Computed values

BEEF-vdW run on IrRe3 (No. 221) finished: bulk modulus K = 364 GPa
DFT (PBEsol) run on Al6Co5 (No. 71) finished: bulk modulus K = 171 GPa
r2SCAN meta-GGA run on HfK2O6Ta (No. 123) finished: bulk modulus K = 178 GPa
r2SCAN meta-GGA run on Al6PtRh5 (No. 65) finished: bulk modulus K = 212 GPa